Within HSE06 on r2SCAN geometries, an In atom (bonded to 5 O; 3.88 Å from the defect) at an O vacancy holding one H (charge +1; as H on metal; the missing O was bonded to 3 In and 1 Zn; nearest metals In at 2.2 Å, In at 2.3 Å, Zn at 2.5 Å, In at 2.6 Å and Ga at 3.3 Å) in amorphous InGaZnO_x (In/Ga/Zn molar ratio 4/1/1) (remark: such values missed their lab check, which had only other elements; a learned potential made the glass) is found to have a ¹¹⁵In C_Q of -177 MHz.
Within LAK on r2SCAN geometries, an In atom (bonded to 5 O; 3.08 Å from the defect) at an O vacancy holding two H (charge 0; as two H on metals; the missing O was bonded to 2 In and 1 Ga; nearest metals Ga at 1.9 Å, Ga at 2.7 Å, In at 2.9 Å, Ga at 3.2 Å and In at 3.3 Å) in amorphous In-Ga oxide (In:Ga = 1:2) (remark: such values missed their lab check, which had only other elements; a learned potential made the glass) is found to have a ¹¹⁵In C_Q of 193 MHz.
An In atom (bonded to 6 O at 2.06 to 2.54 Å) in amorphous In-Ga-Zn oxide (In:Ga:Zn = 2:1:3) (defect-free, quenched sample 3) was studied in HSE06 on r2SCAN geometries (remark: such values missed their lab check, which had only other elements; a learned potential made the glass), where its ¹¹⁵In C_Q equals 366 MHz.
Within DFT-r2SCAN, an In atom (bonded to 6 O; 3.61 Å from the defect) at an O vacancy holding one H (charge +1; as H on metal; the missing O was bonded to 4 In; nearest metals In at 2.0 Å, In at 2.3 Å, In at 2.4 Å, In at 2.5 Å and In at 3.3 Å) in amorphous indium gallium oxide with an atomic In:Ga ratio of 2:1 (remark: such values missed their lab check, which had only other elements; a learned potential made the glass; includes a lasting rearrangement of the glass) is found to have a ¹¹⁵In C_Q of -157 MHz and a quadrupolar asymmetry parameter η_Q of 0.75.
An In atom (bonded to 5 O; to 6 O without the defect; 2.77 Å from the defect) at an O vacancy holding one H (charge +1; as H on metal; the missing O was bonded to 4 In; nearest metals In at 2.1 Å, In at 2.2 Å, In at 2.4 Å, In at 2.8 Å and Zn at 3.7 Å) in amorphous In-Zn oxide (In:Zn = 2:1) was studied in HSE06 on r2SCAN geometries (remark: such values missed their lab check, which had only other elements; a learned potential made the glass; the structure isn't a minimum in HSE06), where its ¹¹⁵In C_Q equals -105 MHz.
An In atom (bonded to 5 O; to 6 O without the defect; 2.56 Å from the defect) at an O vacancy with one H 2.7 Å away (charge -1; as H on metal; the missing O was bonded to 4 In; the metals nearest to the vacant site are In at 1.9 Å, In at 2.3 Å, In at 2.6 Å, In at 2.7 Å and In at 2.8 Å) in amorphous InGaZnO_x (In/Ga/Zn molar ratio 3/1/1) was studied in DFT-r2SCAN (remark: such values missed their lab check, which had only other elements; a learned potential made the glass; it may ionize in a larger cell; metals trap two of the electrons, and in HSE06 such forms are almost never as stable as charge +1), where its ¹¹⁵In C_Q equals -273 MHz and its quadrupolar asymmetry parameter η_Q equals 0.64.
An In atom (bonded to 5 O at 2.07 to 2.27 Å) in amorphous In-Ga-Zn oxide (In:Ga:Zn = 1:2:1) (defect-free, quenched sample 5) was studied in HSE06 on r2SCAN geometries (remark: such values missed their lab check, which had only other elements; a learned potential made the glass), where its ¹¹⁵In C_Q equals 186 MHz.
An In atom (bonded to 5 O and 1 H; to 6 O without the defect; 1.93 Å from the defect) at an O vacancy holding two H (charge 0; as two H on metals; the missing O was bonded to 1 In and 2 Ga; nearest metals Ga at 1.6 Å, Ga at 2.1 Å, In at 2.4 Å, Ga at 3.2 Å and Ga at 3.6 Å) in amorphous indium gallium oxide with an atomic In:Ga ratio of 1:5 was studied in HSE06 on r2SCAN geometries (remark: such values missed their lab check, which had only other elements; a learned potential made the glass; the sign means little, as η is near 1), where its ¹¹⁵In C_Q equals -211 MHz.